Simulation summary

Within r2SCAN, an O atom (bonded to 1 In, 1 Ga and 1 Zn at 1.82 to 2.12 Å) in low-density amorphous InGaZnO4 (5.53 g/cm³) (sample 1, generated by quenching, no defect introduced) (remark: such values missed their lab check; a learned potential made the glass) is found to have a quadrupole coupling C_Q of ¹⁷O of 4.88 MHz and a field-gradient asymmetry η of 0.37.
Within optB88-vdW//r2SCAN+rVV10, the reaction O-H* + Ti(NMe2)4 → O-Ti(NMe2)3* + HNMe2 (Ti(NMe2)4 = tetrakis(dimethylamido)titanium) at a full inhibitor layer of acetic acid (bound by AcOH + OH* → C2H3O2* + H2O; 3.4 per nm²), less one molecule per cell, on amorphous SiO2 surface bearing 4.1 OH groups per nm² (lateral cell area: 1.45 nm²) (remark: not checked against measurements; from a constrained structure, not a true saddle; one patch of a glass that a learned potential made; the slab has a lower form) is found to have a transition-state energy (relative to the separated reactants) of -1.12 eV, an activation barrier (from the adsorbed state) of -0.03 eV and a shift of the transition-state energy by the inhibitor (inhibited less uninhibited surface, each at its best site) of 0.53 eV.